Simulation summary

## initially clean amorphous InGaZnO4 after adsorption of 6.0 HCl/nm², reaction HCl(g) → HCl(surface, split or whole), surface unit cell of 1.16 nm²
RPBE//r2SCAN+rVV10 results
remark: not checked against measurements; a rebuilt layer, which a real surface needn't reach; one patch of a glass that a learned potential made
mean energy change of the reaction on going from zero to this coverage: -1.22 eV
mean reaction energy between 3.4 nm⁻² and this coverage: -0.82 eV

## monolayer MoS2, after adsorbing 2.9 O per nm², reaction O(g) → O(surface), 1.40 nm² cell
RPBE//r2SCAN+rVV10 results
remark: not checked against measurements; this coverage is unstable against its neighbours, or a lower structure was missed
mean energy change of the reaction on going from zero to this coverage: -3.13 eV

## Br-adsorbed Al(110) (θ = 13.3 Br/nm², initially adsorbate-free surface), reaction 1/2 Br2(g) → Br(surface), surface unit cell of 0.90 nm²
RPBE//r2SCAN+rVV10 results
remark: r2SCAN+rVV10 missed its lab check; a rebuilt layer, which a real surface needn't reach
mean energy change of the reaction on going from zero to this coverage: -1.50 eV
mean reaction energy between 8.9 nm⁻² and this coverage: -1.34 eV

## β-Si3N4 (0001) facet capped with 6.0 F and 6.0 NH per nm² and further modified by swapping out single N atoms for 3 F each at a density of 2.0 swaps per nm², reaction N(surface) + 3 HF(g) → 3 F(surface) + NH3(g), surface unit cell of 1.50 nm²
HSE06//r2SCAN+rVV10 results
remark: not checked against measurements; a rebuilt layer, which a real surface needn't reach
mean energy change of the reaction on going from zero to this coverage: -2.26 eV
mean reaction energy between 1.3 nm⁻² and this coverage: -2.95 eV

## hydroxylated (0001) surface of α-Al2O3 (15.3 bridging OH per nm²) after OH-to-Cl exchange of 0.7 per nm², reaction OH(surface) + HCl(g) → Cl(surface) + H2O(g), surface unit cell of 1.37 nm²
(RPA+rSE)@PBEsol//r2SCAN+rVV10 results
remark: not checked against measurements
mean energy change of the reaction on going from zero to this coverage: 0.42 eV

## hydroxylated rutile SnO2(110), with 4.7 terminal OH and 4.7 bridging OH per nm², after replacing 2.3 OH per nm² by Cl, reaction OH(surface) + HCl(g) → Cl(surface) + H2O(g), 1.29 nm² cell
r2SCAN+rVV10 results
remark: not checked against measurements; sensitive to the slab's thickness
mean energy change of the reaction on going from zero to this coverage: -0.35 eV
mean reaction energy between 0.8 nm⁻² and this coverage: -0.33 eV

## Si(111), with one Cl on each top Si atom, after adsorbing 10.4 Cl per nm², reaction 1/2 Cl2(g) → Cl(surface), 1.15 nm² cell
RPBE//r2SCAN+rVV10 results
remark: r2SCAN+rVV10 missed its lab check on metals; a rebuilt layer, which a real surface needn't reach
mean energy change of the reaction on going from zero to this coverage: -1.22 eV
mean reaction energy between 6.9 nm⁻² and this coverage: -1.89 eV

## rearranged form of amorphous SiO2 with OH, after replacing 4.1 OH per nm² by F, reaction OH(surface) + 1/2 F2(g) → F(surface) + 1/2 O2(g) + 1/2 H2(g), 1.45 nm² cell
HSE06//r2SCAN+rVV10 results
remark: not checked against measurements; a rebuilt layer, which a real surface needn't reach; one patch of a glass that a learned potential made
mean energy change of the reaction on going from zero to this coverage: -0.63 eV